r²SCAN+rVV10 run on bare bixbyite Sc2O3(111), ligand transfer O* + SF4 → O-SF3* + F*, which hands F to a top Sc atom (originally bonded to 5 O), 1.67 nm² cell (remark: the ligand ends on another atom) finished: F-Sc distance in the product between the atoms that were meant to bond = 3.69 Å, length of the new S-O bond in the product = 1.64 Å